DFT results

We ran DFT (PBEsol) on AgTi in I4$_1$/amd and found that its crystallographic density D$_x$ is 7.793 g cm⁻³, its mean nearest-neighbour distance is 2.847 Å, its cell parameter a is 4.095 Å, its cell length c is 7.914 Å and its mean Ti-site bond distance (CN = 12) is 2.864 Å. We ran DFT (PBEsol) on Sc$_3$Rh$_2$Au in P$\bar{3}$m1 and found that its crystallographic density D$_x$ is 8.674 g cm⁻³, its mean nearest-neighbour distance is 2.759 Å, its cell parameter a is 4.586 Å, its cell length c is 5.652 Å, its mean bond length at the Rh site for 8-fold coordination is 2.805 Å and its mean bond length at the Au site for 8-fold coordination is 2.832 Å. We ran DFT (PBEsol) on B2 RuAl in Pm-3m (+0.8% uniaxial strain along [110]) and found that its crystallographic density D$_x$ is 8.037 g cm⁻³, its mean nearest-neighbour distance is 2.573 Å, its smallest first-neighbour distance of aluminum is 2.573 Å, its d$_{max}$ from Al to its first coordination shell is 2.588 Å and its mean transverse normal strain is -0.208 %. As measured, unstrained RuAl (CsCl type (B2), Pm-3m) has a density of 7.87 g/cm³ (theoretical density). We ran DFT (PBEsol) on CaAl2Si2-type BaMg$_2$As$_2$ and found that its crystallographic density D$_x$ is 4.202 g cm⁻³, its mean nearest-neighbour distance is 2.826 Å, its cell parameter a is 4.469 Å, its cell length c is 7.670 Å and its mean Ba-site bond distance (CN = 6) is 3.312 Å. We ran DFT (PBEsol) on Be2TeS in P-4m2 and found that its crystallographic density D$_x$ is 4.116 g cm⁻³, its mean nearest-neighbour distance is 2.218 Å, its mean bond length at the Te site for 4-fold coordination is 2.379 Å and its mean bond length at the S site for 4-fold coordination is 2.164 Å. We ran DFT (PBEsol) on VZr$_2$N$_3$ in I4/mmm (remark: not the ground state) and found that its crystallographic density D$_x$ is 6.955 g cm⁻³, its mean nearest-neighbour distance is 2.151 Å, its cell parameter a is 3.142 Å, its cell length c is 13.32 Å and its mean V-site bond distance (CN = 6) is 2.212 Å. When WTa$_2$ in P$\bar{3}$m1 is calculated with DFT (PBEsol), the crystallographic density D$_x$ is 17.90 g cm⁻³, the mean nearest-neighbour distance is 2.780 Å, the cell parameter a is 4.553 Å, the cell length c is 2.820 Å and the mean Ta-site bond distance (CN = 8) is 2.804 Å. When Sc2SbP in P4/mmm is calculated with DFT (PBEsol), the crystallographic density D$_x$ is 4.715 g cm⁻³, the mean nearest-neighbour distance is 2.774 Å, the mean bond length at the Sb site for 6-fold coordination is 2.775 Å and the mean bond length at the P site for 6-fold coordination is 2.775 Å. We ran DFT (PBEsol) on In3AlSb4 in P-43m and found that its crystallographic density D$_x$ is 5.367 g cm⁻³, its mean nearest-neighbour distance is 2.739 Å, its cell parameter a is 6.428 Å and its mean Al-site bond distance (CN = 4) is 2.693 Å. We ran DFT (PBEsol) on hexagonal PtSn and found that its crystallographic density D$_x$ is 13.00 g cm⁻³, its mean nearest-neighbour distance is 2.730 Å, its cell parameter a is 4.128 Å, its cell length c is 5.434 Å and its mean Pt-site bond distance (CN = 8) is 2.737 Å. Experiment gives it a density of 13.18 g/cm³ (niggliite, nickeline group) and a = 4.103, c = 5.428 Å (NiAs type). We ran DFT (PBEsol) on collapsed tetragonal Ca122 in I4/mmm and found that its crystallographic density D$_x$ is 6.341 g cm⁻³, its mean nearest-neighbour distance is 2.448 Å and its mean bond length at the Ca site for 16-fold coordination is 3.167 Å. When Nb$_3$MoN$_4$ in P$\bar{6}$m2 is calculated with DFT (PBEsol), the crystallographic density D$_x$ is 8.692 g cm⁻³, the mean nearest-neighbour distance is 2.175 Å, the cell parameter a is 2.944 Å, the cell length c is 10.96 Å and the mean Mo-site bond distance (CN = 6) is 2.156 Å. We ran DFT (PBEsol) on rock-salt scandium arsenide in Fm$\bar{3}$m (+2% equibiaxial strain in (001)) and found that its crystallographic density D$_x$ is 4.860 g cm⁻³, its mean nearest-neighbour distance is 2.690 Å, its smallest first-neighbour distance of arsenic is 2.690 Å, its d$_{max}$ from As to its first coordination shell is 2.759 Å and its strain component in the direction normal to (001) is -0.581 %. When antifluorite sodium selenide in Fm$\bar{3}$m (uniaxial strain ∥ [001]: -1.5%) is calculated with DFT (PBEsol), the crystallographic density D$_x$ is 2.694 g cm⁻³, the mean nearest-neighbour distance is 2.925 Å, the smallest first-neighbour distance of sodium is 2.925 Å, the d$_{max}$ from Na to its first coordination shell is 2.925 Å and the mean transverse normal strain is 0.378 %. As measured, unstrained Na2Se (Fm-3m) has a density of 2.62 g/cm³ (298 K). When wurtzite indium(III) nitride is calculated with DFT (PBEsol), the crystallographic density D$_x$ is 6.946 g cm⁻³, the mean nearest-neighbour distance is 2.153 Å, the cell parameter a is 3.531 Å, the cell length c is 5.703 Å and the mean In-site bond distance (CN = 4) is 2.155 Å. When InN (P63mc) is measured, the density is 6.81 g/cm³ (298 K) and a = 3.54 Å (wurtzite, 298 K). We ran DFT (r2SCAN) on LaGa$_2$ in P6/mmm and found that its crystallographic density D$_x$ is 6.440 g cm⁻³, its mean nearest-neighbour distance is 2.768 Å, its cell parameter a is 4.294 Å, its cell length c is 4.494 Å and its mean La-site bond distance (CN = 12) is 3.346 Å. In the lab, it shows a = 4.32, c = 4.4 Å (AlB2 type).